DFT results

amorphous InGaZnO4 (cooled at 3 K/ps), O atom (bonded to 3 In and 1 Ga; 3.63 Å from the defect) at interstitial H (charge -1; as a hydroxyl; nearest metals Ga at 2.4 Å, In at 2.5 Å, Zn at 2.6 Å, In at 2.6 Å and Ga at 3.5 Å)
functional: LAK on r²SCAN geometries
remark: such values missed their lab check; a learned potential made the glass; metals trap two of the electrons, and in HSE06 such forms are almost never as stable as charge +1; includes a lasting rearrangement of the glass
¹⁷O QCC (C_Q): 2.38 MHz